DFT results

At the r2SCAN with HSE06 band edges level, a magnesium-on-sodium substitution (Mg_Na) in Na₄CdU₃N₈ (space group R3̄m) (3a site at (0, 0, 0)) (remark: further charges may be stable) shows an emission FWHM at room temperature for hole capture in charge state 0 of 0.42 eV.
According to r2SCAN+rVV10 with HSE06 band edges, a fluorine-on-selenium substitution (F_Se) in Ge₄Se₉ (space group Pca2₁) (4a site at (0.15, 0.34, 0.48)) has an emission linewidth at room temperature for electron capture by the 0 charge state of 0.42 eV.
According to r2SCAN with HSE06 band edges, a nitrogen-on-oxygen substitution (N_O) in potassium triniobate (space group Cmcm) (on the 4c site with fractional coordinates (0, 0.28, 0.25)) has an emission linewidth at room temperature for electron capture by the 0 charge state of 0.62 eV.
At the r2SCAN+rVV10 with HSE06 band edges level, a gadolinium-on-nickel substitution (Gd_Ni) in O1-nickel dioxide shows an emission FWHM at room temperature for hole capture in charge state -1 of 0.21 eV.